Computed values

Formula; Space group; System; Functional; Remark; Result
In₃GaAl₂As₆; Cm, no. 8; +2.4% biaxial strain in the (001) plane; HSE06; -; "photon energy at which the absorption coefficient reaches 10 μm⁻¹ 2.354 eV; reflectance at 589 nm 31.77 %; refractive index n (λ = 589 nm) 3.564; extinction coefficient at 589 nm 0.252; refractive index n (λ = 193 nm) 1.675; extinction coefficient at 193 nm 2.624"
CoCu5Ni2; I4/mmm; -; SevenNet-l3i5 (machine-learned potential); -; average volume per atom 11.4 Å³ per atom
HfZrTiTe₆; Cm, no. 8; +2% uniaxial strain along [010], other dimensions held; LDA; -; mean density of states in a window of roughly ±0.2 eV centred on E_F 0.364 states/eV per atom
Zr₂Sn; I4/mcm, no. 140; -; LDA; doubtful: it includes the strain energy of another functional's geometry; E_f -0.49 eV atom⁻¹
InAl₅N₅Sb; Cm, no. 8; -; AM05; -; mean density of states in a window of roughly ±0.4 eV centred on E_F 0.130 states/eV per atom
TaAs2SbO10; Fmm2; at 8 GPa; r2SCAN; -; calculated bandgap energy 0.78 eV
Co2Pd2Ni3; Imm2; -; PET-OMat-S (machine-learned potential); without LO-TO splitting; highest-frequency Γ mode without LO–TO splitting 243 cm⁻¹
BeCuGaSe3; P1; Cm order with 71% unlike pairs; PBEsol; doubtful: it relaxed to a cell whose proportions differ from the given one's by over 8%; average volume per atom 20.0 Å³ per atom
SiC₂N₄; Pn3̄m, no. 224; -; r2SCAN; -; "photon energy at which the absorption coefficient reaches 10 μm⁻¹ 4.919 eV; reflectance at 589 nm 6.650 %; refractive index n (λ = 589 nm) 1.695; extinction coefficient at 589 nm 0.000; refractive index n (λ = 193 nm) 1.670; extinction coefficient at 193 nm 1.277"
SrCa₂In₂As₄; P1̄, no. 2; P-1 order; PET-OMAD-S (machine-learned potential); -; "highest phonon frequency at q = 0 for the cell used in the calculation 338.5 cm⁻¹; energy relative to the C2/m ordering -5.167 meV per atom"
ZrSnSe₂S₂; P4̄, no. 81; +2.4% biaxial strain in the (110) plane, other dimensions held; PBEsol; -; conduction-band effective mass 0.65 m_e
cubic perovskite cesium lead trichloride; -; -; GLLB-SC; -; calculated bandgap energy 3.59 eV
IrGe₄; P3₁21, no. 152; -1% uniaxial strain along [11-20]; HSE06; -; "mean density of states in a window of roughly ±0.4 eV centred on E_F 0.165 states/eV per atom; E_strain 0.792 meV per atom; uniaxial stress σ (positive in tension) -1.548 GPa"
CsCl-type NiTi; -; at 4 GPa; WC; -; "mean density of states in a window of roughly ±0.2 eV centred on E_F 1.327 states/eV per atom; average Fermi velocity 3.547 10⁵ m/s"
CsNaMgPb; Ama2; -0.75% uniaxial strain along [001]; PBEsol; -; "E_strain 0.187 meV per atom; uniaxial stress σ (positive in tension) -0.171 GPa"
SrBi₂SnO₆; R3, no. 146; -2.4% biaxial strain in the (10-10) plane, other dimensions held; PBEsol; -; "E_strain 12.39 meV per atom; mean biaxial stress (tension positive) -5.259 GPa"